Computed values

crystal & symmetry & case & method & remark & substitution energy [eV] \\
\hline
Sn2Er2O7 pyrochlore & - & substitutional nitrogen impurity at the oxygen site (next to 4 Er), 1/28 substitution & PBEsol & - & 5.19 \\
ScSbO4 & C2/c & Se substituting for O (next to 2 Sb and 1 Sc), 1 in 16 & LDA & doubtful: it includes the strain energy of another functional's geometry & 5.33 \\
monoclinic SrP3 & No. 12 & substitutional tin impurity at the phosphorus site (site 2 of 4), 1/24 substitution & HSE06 & doubtful & 1.08 \\
tetragonal AgRh2Se4 & No. 141 & substitutional iodine impurity at the selenium site, 1/16 substitution & PET-OMat-S (machine-learned potential) & - & 0.14 \\
GaAl3B2As6 & P3m1 & Se substituting for As (site 3 of 6), 1 in 24 & vdW-DF3-opt1 & doubtful & 0.00 \\
orthorhombic AlGaCa2 & No. 63 & substitutional silicon impurity at the aluminum site, 1/8 substitution & rev-vdW-DF2 & doubtful: it includes the strain energy of another functional's geometry & 0.15 \\
rhombohedral AgKF6 & No. 166 & substitutional mercury impurity at the silver site, 1/4 substitution & revTPSS & doubtful: it includes the strain energy of another functional's geometry & 0.88 \\
rhombohedral Ga4Ag2PdBa & No. 166 & substitutional nickel impurity at the palladium site, 1/4 substitution & HSE06 & - & 0.95 \\